Gd2FeCoSi2 in P-4m2 was studied in r2SCAN, where its free-carrier plasma energy without interband screening equals 3.16 eV, its minimum unscreened ħω_p over polarizations equals 2.49 eV, its lowest-energy plasmon equals 16.02 eV, its plasmonic quality factor −ε1/ε2 at 633 nm equals 0.03, its solar absorptance αs (opaque) equals 51 % and its T_vis of a 10 nm film equals 39 %.